DFT results

## ordered FeRu₂In₀.₅Ga₀.₅ [P4/mmm, #123]
SevenNet-l3i5 (machine-learned potential) results
shear modulus (Hill average): 52.20 GPa
Young's modulus (Hill average): 143.7 GPa
elastic constant C11: 277.8 GPa
elastic constant C12: 135.0 GPa
elastic constant C13: 169.2 GPa
elastic constant C33: 246.0 GPa

## BeCu2PbTe4 [Ama2]
SevenNet-0 (machine-learned potential) results
shear modulus (Hill average): 9.88 GPa
Young's modulus (Hill average): 27.60 GPa
highest zone-centre vibration of the computed cell: 384.2 cm⁻¹
energy relative to the I-4 order: 5.136 meV/atom
Poisson's ratio (Hill average): 0.397
longitudinal speed of sound in a polycrystal: 3.068 km/s